Ba3O in Cmme
functional: HSE06
elastic-constant Debye temperature TD: 111.0 K

PoBiBr in P3m1, +3% uniaxial strain along [11-20], other dimensions held
functional: optB88-vdW
calculated lowest direct bandgap: 0.631 eV

Ca2AgSbS4 in Imma, Imma order with 62% unlike pairs
functional: WC
remark: doubtful: it includes the strain energy of another functional's geometry
ΔHf: -1.3 eV per atom

Pt4ZrHfTi2La2 in C222, on the lattice of La2Sc2HfZrPt4
functional: r2SCAN+SOC
calculated Eg: 0.0 eV

NbRuMo6 in P4/mmm
functional: PBEsol
remark: doubtful: two programs disagree under PBEsol
extinction coefficient at 589 nm: 4.673
extinction coefficient at 193 nm: 3.177

LiLuRhSb in F-43m
functional: HSE06
volume: 17 Å³ per atom

Zr4CuNi in I422
functional: r2SCAN
ΔHf: -0.2 eV per atom

In3AgAu3Sb2 in I-4m2, -3% biaxial strain in the (110) plane
functional: LDA
density of electronic states g(E) within roughly 0.2 eV on either side of the Fermi level: 0.290 states/eV per atom